First-principles data

Compound; Space group; Case; Method; Result
ordered Mg₀.₅Hg₀.₅S₀.₇₅Se₀.₂₅; #160; (112̄0) facet, 6.3 Å thick layer; PET-OMAD-S (machine-learned potential); surface energy σ 0.41 J m-2
Cr₃TaCN₃; #156; -; DFT-PBEsol; "lattice constant a 2.761 angstrom; cell length c 10.56 angstrom; theoretical density 9.311 g/cm3; avg. NN distance rNN 2.038 angstrom; smallest interatomic separation 2.012 angstrom"
Na₂CrO₄; #63; substitutional N impurity at the O site (3-fold site), 4.17% N substitution; DFT-r2SCAN; "lattice constant a 5.834 angstrom; unit-cell parameter b 9.169 angstrom; cell length c 7.115 angstrom; mean dopant–nearest-neighbour distance 1.691 angstrom"
KSn₂AsBr₂; #187; (112̄0) facet, 4.2 Å thick layer; DFT-r2SCAN; electron affinity 3.14 eV